{"compound": "Sb₄S₃", "space_group": "R3̄m, #166", "method": "BEEF-vdW", "formation enthalpy [eV per atom]": -0.18}
{"compound": "cubic Mg₂Ge", "system": "with the lattice vectors of Mg₂Si", "method": "PET-OMat-S (machine-learned potential)", "remark": "without LO-TO splitting", "maximum zone-center phonon frequency (no LO-TO splitting) [cm⁻¹]": 256}
{"compound": "LaYSc₂O₆ (lanthanum yttrium scandium oxide)", "space_group": "P4/mmm, #123", "method": "ωB97X", "theoretical min. direct gap [eV]": 8.959}
{"compound": "ordered KTa₀.₅Nb₀.₅O₃", "space_group": "Cm, #8", "system": "uniaxially strained by -1% along [001]", "method": "r2SCAN", "theoretical band-gap energy [eV]": 2.58, "measured": "unstrained KTa0.5Nb0.5O3 (alloy): band gap = 3.6 eV"}